{"compound": "Rb2Ce2S5", "space_group": "Cmce", "method": "r2SCAN+rVV10", "theoretical density [g/cm^3]": 4.29, "formation energy ΔEcp relative to the most competing phases [meV/atom]": 34, "cohesive energy [eV atom⁻¹]": 4.75}
{"compound": "SnAu2Mg7", "space_group": "I4/mmm", "method": "r2SCAN meta-GGA", "theoretical density [g/cm^3]": 5.22, "formation energy ΔEcp relative to the most competing phases [meV/atom]": 40, "cohesive energy [eV atom⁻¹]": 2.57, "DOS(EF) [per eV per atom]": 0.31}
{"compound": "Hf5Sn4", "space_group": "P63/mcm", "method": "r2SCAN+rVV10", "theoretical density [g/cm^3]": 11.84, "formation energy ΔEcp relative to the most competing phases [meV/atom]": -34, "cohesive energy [eV atom⁻¹]": 5.75, "DOS(EF) [per eV per atom]": 0.41}
{"compound": "alpha-AlCaF5", "method": "r2SCAN+rVV10", "theoretical density [g/cm^3]": 2.98, "formation energy ΔEcp relative to the most competing phases [meV/atom]": 14, "cohesive energy [eV atom⁻¹]": 5.53}
{"compound": "B2S3", "space_group": "P21/c", "method": "r2SCAN+rVV10", "theoretical density [g/cm^3]": 1.99, "formation energy ΔEcp relative to the most competing phases [meV/atom]": -15, "cohesive energy [eV atom⁻¹]": 4.85, "observed": "density 1.93 g/cm³ (monoclinic); B2S3 (phase not stated): cohesive energy 4.4 eV per atom (heats of formation)"}
{"compound": "Ni5GeO10B2", "space_group": "Pnma", "method": "r2SCAN+U", "theoretical density [g/cm^3]": 5.46, "formation energy ΔEcp relative to the most competing phases [meV/atom]": -25}
{"compound": "FeRb3O3", "space_group": "C2/m", "method": "r2SCAN meta-GGA", "theoretical density [g/cm^3]": 4.27, "formation energy ΔEcp relative to the most competing phases [meV/atom]": 1, "cohesive energy [eV atom⁻¹]": 3.77}
{"compound": "Mo4O11", "space_group": "Pc", "method": "r2SCAN+U", "theoretical density [g/cm^3]": 4.03, "formation energy ΔEcp relative to the most competing phases [meV/atom]": 4}
{"compound": "MgCd4Se5", "space_group": "I-4", "method": "r2SCAN+rVV10", "theoretical density [g/cm^3]": 5.18, "formation energy ΔEcp relative to the most competing phases [meV/atom]": 5, "cohesive energy [eV atom⁻¹]": 2.93}
{"compound": "K2Mg6Pb3", "space_group": "P-62m", "method": "r2SCAN meta-GGA", "theoretical density [g/cm^3]": 4.15, "formation energy ΔEcp relative to the most competing phases [meV/atom]": 79, "cohesive energy [eV atom⁻¹]": 1.99, "DOS(EF) [per eV per atom]": 0.39}
{"compound": "SnLaO", "space_group": "P4/nmm", "method": "r2SCAN+rVV10", "theoretical density [g/cm^3]": 6.27, "formation energy ΔEcp relative to the most competing phases [meV/atom]": 51, "cohesive energy [eV atom⁻¹]": 5.86, "DOS(EF) [per eV per atom]": 0.21}
{"compound": "SnIn2CdP4", "space_group": "I-42m", "method": "r2SCAN+rVV10", "theoretical density [g/cm^3]": 4.79, "formation energy ΔEcp relative to the most competing phases [meV/atom]": 1, "cohesive energy [eV atom⁻¹]": 3.29}
{"compound": "SnBi2Te4", "space_group": "R-3m", "method": "rev-vdW-DF2", "theoretical density [g/cm^3]": 7.32, "formation energy ΔEcp relative to the most competing phases [meV/atom]": -5, "observed": "density 7.49 g/cm³ (trigonal, calculated from lattice parameters)"}
{"compound": "Ba2Bi2O5", "space_group": "P21/c", "method": "r2SCAN+rVV10", "theoretical density [g/cm^3]": 7.79, "formation energy ΔEcp relative to the most competing phases [meV/atom]": -37, "cohesive energy [eV atom⁻¹]": 4.80}
{"compound": "SrCaSn", "space_group": "Pnma", "method": "r2SCAN+rVV10", "theoretical density [g/cm^3]": 3.96, "formation energy ΔEcp relative to the most competing phases [meV/atom]": -36, "cohesive energy [eV atom⁻¹]": 3.36}
{"compound": "Ga3ZnTh4", "space_group": "Imm2", "method": "r2SCAN meta-GGA", "theoretical density [g/cm^3]": 9.74, "formation energy ΔEcp relative to the most competing phases [meV/atom]": 16, "cohesive energy [eV atom⁻¹]": 4.71, "DOS(EF) [per eV per atom]": 0.50}
{"compound": "SnRhS", "space_group": "P21/c", "method": "r2SCAN meta-GGA", "theoretical density [g/cm^3]": 7.48, "formation energy ΔEcp relative to the most competing phases [meV/atom]": -5, "cohesive energy [eV atom⁻¹]": 4.46}
{"compound": "Sr2La2O5", "space_group": "Cmcm", "method": "DFT (PBEsol)", "theoretical density [g/cm^3]": 5.76, "formation energy ΔEcp relative to the most competing phases [meV/atom]": 57}
{"compound": "Cd2ZnTe3", "space_group": "Cc", "method": "r2SCAN+rVV10", "theoretical density [g/cm^3]": 5.76, "formation energy ΔEcp relative to the most competing phases [meV/atom]": 4, "cohesive energy [eV atom⁻¹]": 2.48}
{"compound": "orthorhombic SiAs2", "space_group": "Pbam", "method": "r2SCAN+rVV10", "theoretical density [g/cm^3]": 4.23, "formation energy ΔEcp relative to the most competing phases [meV/atom]": -29, "cohesive energy [eV atom⁻¹]": 3.75, "observed": "density 4.3 g/cm³"}
{"compound": "AlDyGe", "space_group": "Cmcm", "method": "r2SCAN meta-GGA", "theoretical density [g/cm^3]": 7.23, "formation energy ΔEcp relative to the most competing phases [meV/atom]": -32, "DOS(EF) [per eV per atom]": 0.26}
{"compound": "Rh4Pd5", "space_group": "I4/mmm", "method": "OFR2", "theoretical density [g/cm^3]": 12.31, "DOS(EF) [per eV per atom]": 1.97}
{"compound": "Tl4PtCs", "space_group": "Pmma", "method": "r2SCAN meta-GGA", "theoretical density [g/cm^3]": 9.92, "formation energy ΔEcp relative to the most competing phases [meV/atom]": -4, "cohesive energy [eV atom⁻¹]": 2.63, "DOS(EF) [per eV per atom]": 0.42}
{"compound": "CdBaK2P2", "space_group": "Pmc21", "method": "r2SCAN+rVV10", "theoretical density [g/cm^3]": 3.82, "formation energy ΔEcp relative to the most competing phases [meV/atom]": -2, "cohesive energy [eV atom⁻¹]": 2.80}
{"compound": "Ga7Sr2Ge", "space_group": "P-4m2", "method": "r2SCAN meta-GGA", "theoretical density [g/cm^3]": 5.74, "formation energy ΔEcp relative to the most competing phases [meV/atom]": 25, "cohesive energy [eV atom⁻¹]": 3.17, "DOS(EF) [per eV per atom]": 0.21}
{"compound": "Dy3GaO6", "space_group": "Cmc21", "method": "r2SCAN+rVV10", "theoretical density [g/cm^3]": 8.28, "formation energy ΔEcp relative to the most competing phases [meV/atom]": -5}
{"compound": "Bi2Ag4O5", "space_group": "Pnna", "method": "r2SCAN meta-GGA", "theoretical density [g/cm^3]": 8.48, "formation energy ΔEcp relative to the most competing phases [meV/atom]": 6, "cohesive energy [eV atom⁻¹]": 3.42}
{"compound": "ZnCdMg2S4", "space_group": "Pmn21", "method": "r2SCAN meta-GGA", "theoretical density [g/cm^3]": 3.27, "formation energy ΔEcp relative to the most competing phases [meV/atom]": 18, "cohesive energy [eV atom⁻¹]": 3.49}
{"compound": "WTaAgO6", "space_group": "R3", "method": "r2SCAN+rVV10", "theoretical density [g/cm^3]": 8.24, "formation energy ΔEcp relative to the most competing phases [meV/atom]": 28, "cohesive energy [eV atom⁻¹]": 6.39}
{"compound": "YFe5Ga7", "space_group": "Imm2", "method": "r2SCAN meta-GGA", "theoretical density [g/cm^3]": 7.48, "formation energy ΔEcp relative to the most competing phases [meV/atom]": 0, "cohesive energy [eV atom⁻¹]": 3.91, "DOS(EF) [per eV per atom]": 0.42}
{"compound": "MoO5P", "space_group": "P4/n", "method": "r2SCAN+rVV10", "theoretical density [g/cm^3]": 4.32, "formation energy ΔEcp relative to the most competing phases [meV/atom]": -21, "cohesive energy [eV atom⁻¹]": 5.67, "observed": "density 4.06 g/cm³ (single crystal, directly measured density)"}
{"compound": "LiThCu4", "space_group": "F-43m", "method": "r2SCAN meta-GGA", "theoretical density [g/cm^3]": 8.77, "formation energy ΔEcp relative to the most competing phases [meV/atom]": 2, "cohesive energy [eV atom⁻¹]": 3.97, "DOS(EF) [per eV per atom]": 0.55}